Relaxed structures from a DFT study of these cases:
- bis(ethylcyclopentadienyl)ruthenium adsorbed on a full inhibitor layer of 1-hexene (bound by BuCHCH2 → C6H11* + ½ H2; 4.4 per nm²) on bare Ru(0001)
- the reaction Ru(EtCp)2 → C14H17Ru* + H* (by C-H scission; Ru(EtCp)2 = bis(ethylcyclopentadienyl)ruthenium) at a full inhibitor layer of 1-hexene (bound by BuCHCH2 → C6H11* + ½ H2; 4.4 per nm²) on bare Ru(0001)
- bis(ethylcyclopentadienyl)ruthenium adsorbed on a full inhibitor layer of 1-hexene (bound by BuCHCH2 → C6H11* + ½ H2; 4.4 per nm²), less one molecule per cell, on bare Ru(0001)
- the reaction Ru(EtCp)2 → C14H17Ru* + H* (by C-H scission; Ru(EtCp)2 = bis(ethylcyclopentadienyl)ruthenium) at a full inhibitor layer of 1-hexene (bound by BuCHCH2 → C6H11* + ½ H2; 4.4 per nm²), less one molecule per cell, on bare Ru(0001)

They can include metastable forms and reference structures, such as a clean host or a free molecule. Learned potentials proposed many of the starting structures, and made any amorphous part.

A slab (C50H84Ru101), relaxed in r2SCAN+rVV10 with the first 50 atoms held:
235
Lattice="13.485 0 0 -6.7425 11.6784 0 0 0 30" pbc="T T F"
Ru 0 1.557 6
Ru 2.697 1.557 6
Ru 5.394 1.557 6
Ru 8.091 1.557 6
Ru 10.788 1.557 6
Ru -1.349 3.893 6
Ru 1.348 3.893 6
Ru 4.045 3.893 6
Ru 6.742 3.893 6
Ru 9.439 3.893 6
Ru -2.697 6.229 6
Ru 0 6.229 6
Ru 2.697 6.229 6
Ru 5.394 6.229 6
Ru 8.091 6.229 6
Ru -4.046 8.564 6
Ru -1.349 8.564 6
Ru 1.348 8.564 6
Ru 4.045 8.564 6
Ru 6.742 8.564 6
Ru -5.394 10.9 6
Ru -2.697 10.9 6
Ru 0 10.9 6
Ru 2.697 10.9 6
Ru 5.394 10.9 6
Ru 1.348 0.779 8.126
Ru 4.045 0.779 8.126
Ru 6.742 0.779 8.126
Ru 9.439 0.779 8.126
Ru 12.136 0.779 8.126
Ru 0 3.114 8.126
Ru 2.697 3.114 8.126
Ru 5.394 3.114 8.126
Ru 8.091 3.114 8.126
Ru 10.788 3.114 8.126
Ru -1.349 5.45 8.126
Ru 1.348 5.45 8.126
Ru 4.045 5.45 8.126
Ru 6.742 5.45 8.126
Ru 9.439 5.45 8.126
Ru -2.697 7.786 8.126
Ru 0 7.786 8.126
Ru 2.697 7.786 8.126
Ru 5.394 7.786 8.126
Ru 8.091 7.786 8.126
Ru -4.046 10.121 8.126
Ru -1.349 10.121 8.126
Ru 1.348 10.121 8.126
Ru 4.045 10.121 8.126
Ru 6.742 10.121 8.126
Ru 2.714 1.559 10.198
Ru 5.386 1.555 10.227
Ru -1.35 3.884 10.243
Ru 1.336 3.889 10.237
Ru -2.701 6.22 10.188
Ru 2.708 6.224 10.186
Ru 5.386 6.24 10.247
Ru 4.027 8.564 10.242
Ru -5.39 10.914 10.23
Ru -2.705 10.916 10.23
Ru 2.701 10.91 10.211
Ru 8.082 1.549 10.27
Ru -0.002 1.55 10.258
Ru 10.777 1.557 10.252
Ru 4.06 3.9 10.269
Ru 6.743 3.893 10.255
Ru 9.433 3.899 10.26
Ru 0.011 6.239 10.27
Ru 8.114 6.219 10.271
Ru -1.359 8.548 10.251
Ru -4.037 8.551 10.277
Ru 1.371 8.566 10.27
Ru 6.727 8.576 10.27
Ru 0.009 10.913 10.254
Ru 5.383 10.898 10.266
Ru 1.351 0.796 12.348
Ru 6.769 0.785 12.333
Ru 9.435 0.788 12.298
Ru 0.005 3.142 12.282
Ru 2.654 3.086 12.259
Ru 8.125 3.116 12.304
Ru 10.764 3.078 12.29
Ru -1.34 5.42 12.3
Ru 1.321 5.416 12.347
Ru 4.045 5.44 12.32
Ru 6.726 5.443 12.299
Ru 0.023 7.803 12.299
Ru 8.055 7.784 12.294
Ru -1.352 10.11 12.271
Ru 3.996 10.141 12.32
Ru 6.755 10.16 12.339
Ru 3.994 0.79 12.361
Ru 12.119 0.808 12.39
Ru 5.409 3.131 12.366
Ru 9.433 5.418 12.398
Ru 5.48 7.744 12.384
Ru -4.02 10.13 12.37
Ru 1.344 10.097 12.406
Ru -2.686 7.848 12.472
Ru 2.713 7.795 12.482
H 5.365 9.343 13.278
C -2.662 6.272 13.742
C 0.145 0.21 13.843
C 5.273 1.52 13.761
C 2.656 6.193 13.775
C -2.753 9.293 13.884
H -1.597 5.776 14.043
C 2.401 9.093 13.991
H 6.223 0.887 14.101
H 3.668 5.652 14.111
C 6.538 7.162 14.168
H 7.622 7.503 14.226
H -1.793 9.852 14.185
H 6.953 10.79 14.194
H 6.63 6.05 14.337
H 0.386 8.371 14.348
C 1.05 9.275 14.401
C 1.542 5.687 14.51
C 12.659 0.922 14.587
C 5.195 2.701 14.553
C 9.836 5.728 14.599
H 3.178 9.569 14.61
C -3.87 9.791 14.595
H -0.634 1.981 14.771
H 4.197 3.04 14.829
H -4.675 9.089 14.808
H 2.229 3.684 14.885
H 0.81 6.416 14.859
H 10.768 3.848 15.021
H 9.074 6.402 14.979
H 9.793 0.727 15.299
H 7.184 2.52 15.305
H -4.586 11.663 15.348
H 0.573 3.994 15.36
C 1.579 4.438 15.353
H 4.938 10.881 15.402
H -2.849 11.484 15.359
C 6.263 3.071 15.547
H 6.514 4.134 15.462
H 4.828 7.615 15.453
C 5.913 7.755 15.467
H 6.094 8.834 15.456
H -0.274 10.57 15.502
C -3.783 10.946 15.55
C 10.211 4.63 15.557
C 0.711 10.103 15.615
C 11.865 0.25 15.67
H 1.437 10.921 15.676
H 10.704 2.019 16.039
H 9.309 4.157 15.964
C 10.564 0.936 16.056
H -1.477 5.589 16.267
H 2.117 7.711 16.378
H 12.509 0.229 16.564
C -2.409 5.191 16.694
C 6.489 7.126 16.702
H -2.695 8.704 16.715
H 6.023 0.648 16.816
H 4.381 1.232 16.764
C 2.022 4.701 16.787
H 3.039 5.114 16.773
H 8.583 7.918 16.794
H -0.115 8.571 16.887
C 0.729 9.273 16.903
C 5.834 2.792 16.991
C -3.867 10.488 17.006
H -2.923 6.051 17.139
H 2.886 9.122 17.054
H 7.997 0.936 17.205
H 1.389 5.485 17.217
C 7.83 7.254 17.189
C 2.004 8.477 17.152
H -4.835 10.002 17.178
C 5.341 1.38 17.264
H 2.616 2.685 17.252
H 5.04 3.494 17.27
H -1.789 10.083 17.286
C 10.102 0.518 17.444
H -1.49 3.358 17.353
H 4.838 5.782 17.363
C -2.738 9.552 17.41
C 5.859 6.11 17.487
H 3.234 11.108 17.472
H 6.679 3.017 17.648
H 0.96 3.063 17.682
C 1.98 3.469 17.68
H -3.857 11.371 17.655
C -2.071 4.183 17.784
H 0.546 9.944 17.753
C 8.814 1.19 17.881
H 8.916 2.278 17.869
H 10.902 0.748 18.158
H 10.489 3.737 18.165
C 8.028 6.306 18.242
H 6.699 11.189 18.178
C 6.802 5.598 18.429
C 1.993 7.828 18.527
H -0.373 5.271 18.577
H 1.078 7.247 18.676
H 2.844 7.158 18.657
C 5.196 1.114 18.756
H 8.941 6.149 18.797
C -2.863 9.035 18.837
H 8.523 0.889 18.889
C -1.297 4.811 18.935
Ru 6.476 7.68 18.871
H 4.346 9.725 18.934
H 4.856 0.098 18.959
H -3.802 8.494 18.973
C 2.415 3.779 19.107
H 3.443 4.154 19.129
H -2.038 8.365 19.093
H 4.478 1.805 19.205
H 6.622 4.82 19.154
H -5.405 10.993 19.237
C 6.99 11.035 19.221
H 6.151 1.254 19.269
H 2.028 8.582 19.318
H -1.886 5.596 19.419
C 5.105 9.257 19.542
H 1.777 4.547 19.55
H -2.857 9.857 19.559
H 0.147 1.481 19.673
H 2.369 2.896 19.748
H -1.03 4.075 19.696
C 6.442 9.737 19.714
C -0.232 0.536 20.071
H 12.163 0.588 20.091
C 4.938 8.089 20.349
H 4.036 7.508 20.456
C 7.1 8.845 20.616
C 6.176 7.833 21.011
H 8.122 8.943 20.952
H 0.113 0.438 21.103
H 6.374 7.019 21.691

A slab (C36H66Ru100), relaxed in r2SCAN+rVV10 with the first 50 atoms held:
202
Lattice="13.485 0 0 -6.7425 11.6784 0 0 0 27.5" pbc="T T F"
Ru 0 1.557 6
Ru 2.697 1.557 6
Ru 5.394 1.557 6
Ru 8.091 1.557 6
Ru 10.788 1.557 6
Ru -1.349 3.893 6
Ru 1.348 3.893 6
Ru 4.045 3.893 6
Ru 6.742 3.893 6
Ru 9.439 3.893 6
Ru -2.697 6.229 6
Ru 0 6.229 6
Ru 2.697 6.229 6
Ru 5.394 6.229 6
Ru 8.091 6.229 6
Ru -4.046 8.564 6
Ru -1.349 8.564 6
Ru 1.348 8.564 6
Ru 4.045 8.564 6
Ru 6.742 8.564 6
Ru -5.394 10.9 6
Ru -2.697 10.9 6
Ru 0 10.9 6
Ru 2.697 10.9 6
Ru 5.394 10.9 6
Ru 1.348 0.779 8.126
Ru 4.045 0.779 8.126
Ru 6.742 0.779 8.126
Ru 9.439 0.779 8.126
Ru 12.136 0.779 8.126
Ru 0 3.114 8.126
Ru 2.697 3.114 8.126
Ru 5.394 3.114 8.126
Ru 8.091 3.114 8.126
Ru 10.788 3.114 8.126
Ru -1.349 5.45 8.126
Ru 1.348 5.45 8.126
Ru 4.045 5.45 8.126
Ru 6.742 5.45 8.126
Ru 9.439 5.45 8.126
Ru -2.697 7.786 8.126
Ru 0 7.786 8.126
Ru 2.697 7.786 8.126
Ru 5.394 7.786 8.126
Ru 8.091 7.786 8.126
Ru -4.046 10.121 8.126
Ru -1.349 10.121 8.126
Ru 1.348 10.121 8.126
Ru 4.045 10.121 8.126
Ru 6.742 10.121 8.126
Ru 2.71 1.555 10.204
Ru 5.383 1.554 10.227
Ru -1.352 3.888 10.249
Ru 1.334 3.89 10.244
Ru 6.743 3.898 10.232
Ru -2.7 6.22 10.187
Ru 2.703 6.221 10.188
Ru -1.355 8.553 10.245
Ru -5.395 10.914 10.235
Ru -2.706 10.917 10.233
Ru 2.704 10.907 10.228
Ru -0.004 1.549 10.267
Ru 8.08 1.547 10.271
Ru 10.777 1.557 10.255
Ru 4.055 3.902 10.272
Ru 9.433 3.9 10.259
Ru 0.01 6.235 10.275
Ru 5.394 6.228 10.252
Ru 8.105 6.225 10.282
Ru -4.043 8.554 10.255
Ru 1.37 8.567 10.267
Ru 4.036 8.557 10.252
Ru 6.74 8.572 10.254
Ru 0.005 10.914 10.257
Ru 5.387 10.901 10.266
Ru 6.764 0.792 12.337
Ru 9.427 0.807 12.303
Ru 0.001 3.142 12.292
Ru 2.645 3.082 12.266
Ru 8.115 3.127 12.3
Ru 10.763 3.082 12.294
Ru -1.352 5.423 12.316
Ru 4.064 5.452 12.331
Ru 6.727 5.461 12.298
Ru 0.015 7.799 12.29
Ru 5.45 7.784 12.294
Ru 8.025 7.778 12.292
Ru -1.357 10.106 12.279
Ru 4.02 10.11 12.314
Ru 6.725 10.115 12.32
Ru 1.341 0.778 12.363
Ru 3.99 0.789 12.369
Ru 12.119 0.805 12.394
Ru 5.406 3.146 12.355
Ru 1.321 5.422 12.362
Ru 9.405 5.432 12.398
Ru -2.69 7.85 12.449
Ru -4.032 10.12 12.37
Ru 1.332 10.11 12.397
Ru 2.726 7.817 12.474
C -2.704 6.302 13.746
C 0.109 0.113 13.828
C 5.264 1.544 13.768
C 2.666 6.227 13.775
C -2.764 9.275 13.883
C 2.477 9.165 13.955
H 6.214 0.934 14.123
H 3.671 5.7 14.129
H -1.667 5.791 14.075
H -1.822 9.849 14.208
H 6.833 10.678 14.168
H 0.488 8.467 14.43
C 1.154 9.356 14.449
C 5.149 2.748 14.524
C 1.547 5.76 14.524
H 3.287 9.679 14.511
C 12.706 0.872 14.618
C 9.751 5.826 14.595
C -3.907 9.69 14.6
H -0.522 1.921 14.781
H 4.137 3.064 14.776
H 0.823 6.511 14.843
H -4.683 8.938 14.764
H 8.992 6.54 14.913
H 2.219 3.777 15.008
H 10.715 4.003 15.119
H 9.857 0.826 15.315
H 7.125 2.657 15.324
H 6.415 4.263 15.354
C 1.582 4.562 15.436
H -3.036 11.445 15.426
C 6.19 3.202 15.514
H 0.572 4.131 15.483
H 4.928 10.899 15.507
H -4.784 11.426 15.488
C 10.082 4.758 15.603
C 0.864 10.223 15.645
H -0.133 10.669 15.559
C -3.899 10.796 15.616
H 1.578 11.053 15.65
C 11.897 0.271 15.732
H 9.177 4.241 15.94
H 10.824 2.111 15.983
C 10.627 1.039 16.071
H -1.816 5.97 16.403
H 2.362 7.89 16.449
H 12.541 0.262 16.626
H -2.436 8.692 16.646
H 4.314 1.395 16.736
C 2.045 4.912 16.849
H 3.072 5.3 16.81
C -2.651 5.37 16.793
H 5.967 0.855 16.853
C 5.732 2.995 16.963
H 0.133 8.709 16.998
C 0.953 9.437 16.96
H 3.114 9.369 16.987
C -3.865 10.249 17.047
H 8.013 1.085 17.109
H 4.92 3.698 17.187
H 1.429 5.734 17.232
C 2.269 8.698 17.18
H -4.729 9.59 17.201
H -1.737 10.182 17.248
C 5.254 1.578 17.266
H -1.439 3.658 17.251
H -3.308 6.077 17.314
H 2.589 2.913 17.433
C -2.583 9.498 17.376
C 10.116 0.746 17.475
H 8.879 2.518 17.637
H 6.556 3.257 17.636
H 3.263 11.344 17.613
H -3.988 11.083 17.749
C 8.799 1.438 17.779
H 0.942 3.355 17.831
C 1.971 3.735 17.813
C -2.099 4.354 17.784
H 0.778 10.133 17.792
H 10.879 1.064 18.197
H 10.569 3.748 18.189
H -0.506 5.612 18.542
C 2.371 8.14 18.593
H 3.267 7.532 18.727
C 5.067 1.327 18.754
H 8.471 1.258 18.805
H 1.506 7.512 18.828
C -2.57 8.92 18.783
C -1.338 5.014 18.925
H -3.389 8.209 18.921
H 4.723 0.31 18.951
H -1.635 8.396 18.994
H 4.334 2.017 19.178
C 2.407 4.111 19.222
H 3.448 4.446 19.235
H 6.006 1.472 19.295
H 2.395 8.946 19.331
H -1.988 5.683 19.493
H -2.69 9.705 19.534
H -0.925 4.277 19.617
H 1.795 4.928 19.613
H 2.318 3.27 19.912
